First-principles data

adsorbed cyclo[C(C(C)(CH₃))CHCHC(CH₃)CHCH] on the Ru(0001) surface | rev-vdW-DF2 | q_ads (Bader) -0.82 e | work function change upon adsorption at one adsorbate per 1.59 nm² -0.83 eV | maximum harmonic vibrational wavenumber of the adsorbate 3075 cm^-1